Relaxed structures from a DFT study of the aqueous cleavage of the Ge-O bond of Ge(OH)3-OGe(OH)3 (a cluster model of GeO2) by HF2⁻; 2 further explicit waters

They can include metastable forms and fragments. Learned potentials proposed many of the starting structures.

The reactants' complex (2 F, 2 Ge, 11 H and 9 O atoms, charge -1, singlet), relaxed in B3LYP-D4 in a continuum of water:
24
pbc="F F F"
O -0.568 0.819 -1.345
Ge 1.134 0.751 -0.806
O 1.639 2.324 -0.209
O 2.246 0.361 -2.124
O 1.283 -0.473 0.479
Ge 0.132 -1.6 1.233
O -1.024 -0.761 2.273
O 1.011 -2.61 2.395
O -0.619 -2.655 0.029
F 1.049 -1.717 -3.485
F -0.974 -1.582 -2.36
O 0.03 2.968 1.864
O -2.007 1.38 0.902
H -0.835 -0.047 -1.755
H 1.093 2.598 0.58
H 1.916 -0.398 -2.657
H -1.458 0.002 1.812
H 1.599 -3.248 1.96
H -0.753 -2.232 -0.86
H 0.122 -1.681 -2.997
H -0.772 2.456 1.603
H 0.341 2.544 2.679
H -2.944 1.599 0.789
H -1.643 1.2 0

The products' complex (2 F, 2 Ge, 11 H and 9 O atoms, charge -1, singlet), relaxed in B3LYP-D4 in a continuum of water:
24
pbc="F F F"
O 2.492 0.711 0.852
Ge 1.349 0.697 -0.509
O 2.288 1.146 -1.924
O 0.681 -0.946 -0.739
O 0.033 1.867 -0.265
Ge -1.052 -0.399 2.701
O -1.114 -0.757 4.456
O -0.677 -1.697 1.501
O -1.273 1.284 2.083
F -2.865 -0.739 2.58
F 0.784 -0.054 2.816
O -0.673 -1.184 -3.107
O 0.783 0.884 -4.149
H 2.005 0.453 1.667
H 1.749 1.093 -2.762
H 0.175 -1.245 0.063
H -0.452 -2.039 -3.507
H -1.498 -2.143 1.236
H -2.219 1.458 1.943
H 0.186 1.637 -4.272
H -0.228 -0.661 4.842
H -0.218 -1.184 -2.229
H 0.2 0.138 -3.854
H -0.456 1.679 0.576

An intermediate (2 F, 2 Ge, 11 H and 9 O atoms, charge -1, singlet), relaxed in B3LYP-D4 in a continuum of water:
24
pbc="F F F"
O -1.469 0.367 2.759
Ge -1.484 0.232 0.989
O -2.785 1.32 0.457
O -1.877 -1.442 0.531
O 0.054 0.745 0.289
Ge 1.809 0.408 0.886
O 1.273 0.503 2.618
O 2.427 1.861 0.018
O 1.821 -1.201 0.047
F 3.557 0.09 1.47
F -2.718 1.252 -2.338
O -0.17 -2.062 -1.542
O -0.428 0.542 -2.344
H -0.521 0.403 3.023
H -2.873 1.32 -0.521
H -1.33 -1.741 -0.238
H 2.006 0.286 3.215
H 1.683 2.314 -0.41
H 2.682 -1.636 0.153
H -1.728 0.931 -2.376
H -0.033 -2.944 -1.918
H 0.64 -1.851 -1.008
H -0.141 0.746 -1.411
H -0.394 -0.444 -2.349
